Computed values

ordered Mg<sub>0.5</sub>Cd<sub>0.5</sub>S [Pna2<sub>1</sub>, no. 33]
functional: r²SCAN+rVV10
crystal density: 3.51 g/cc
decomposition energy (negative if stable): 25 meV per atom
cohesive energy: 3.54 eV/atom

V<sub>3</sub>O<sub>7</sub> [P2<sub>1</sub>/c, no. 14]
functional: r²SCAN+U
crystal density: 2.88 g/cc
decomposition energy (negative if stable): 5 meV per atom
experimental value: V3O7 (C2/c): density 3.58 g/cm³

ScGaO<sub>3</sub> [P6<sub>3</sub>/mmc, no. 194]
functional: r2SCAN
crystal density: 4.91 g/cc
decomposition energy (negative if stable): 14 meV per atom
cohesive energy: 6.04 eV/atom

AcP [P6<sub>3</sub>/mmc, no. 194]
functional: r2SCAN
crystal density: 6.85 g/cc
cohesive energy: 5.19 eV/atom

ordered AcAs<sub>0.25</sub>P<sub>0.75</sub> [Pm-3m, no. 221]
functional: r²SCAN+rVV10
crystal density: 7.07 g/cc
decomposition energy (negative if stable): 4 meV per atom
cohesive energy: 5.38 eV/atom

Mg2VS3 [P-3m1]
functional: r²SCAN+rVV10
crystal density: 3.19 g/cc
decomposition energy (negative if stable): 48 meV per atom
cohesive energy: 4.50 eV/atom

Zr<sub>2</sub>FeH<sub>5</sub> [P4/ncc, no. 130]
functional: r2SCAN
crystal density: 5.97 g/cc
decomposition energy (negative if stable): 52 meV per atom
cohesive energy: 3.89 eV/atom
electronic DOS g(E<sub>F</sub>): 0.20 per eV per atom

CaY<sub>7</sub>Si<sub>3</sub>O<sub>16</sub>(AsO<sub>4</sub>) [P1, no. 1]
functional: r2SCAN
crystal density: 4.31 g/cc
decomposition energy (negative if stable): 17 meV per atom
cohesive energy: 6.70 eV/atom

NaLi<sub>2</sub>In<sub>3</sub>Rh<sub>4</sub>F<sub>24</sub> [R-3, no. 148]
functional: r2SCAN
crystal density: 4.82 g/cc
decomposition energy (negative if stable): 19 meV per atom
cohesive energy: 3.98 eV/atom

CsKSc8Zr6N16 [P2/m]
functional: r2SCAN
crystal density: 5.29 g/cc
decomposition energy (negative if stable): 24 meV per atom
cohesive energy: 6.41 eV/atom
electronic DOS g(E<sub>F</sub>): 0.08 per eV per atom

NbNi<sub>5</sub>Cu<sub>2</sub>Te<sub>2</sub> [I4/mmm, no. 139]
functional: r2SCAN
crystal density: 8.84 g/cc
decomposition energy (negative if stable): 117 meV per atom
cohesive energy: 4.30 eV/atom
electronic DOS g(E<sub>F</sub>): 0.44 per eV per atom

AgGa(CO<sub>3</sub>)<sub>2</sub> [R-3, no. 148]
functional: r²SCAN+rVV10
crystal density: 4.72 g/cc
decomposition energy (negative if stable): -25 meV per atom
cohesive energy: 5.32 eV/atom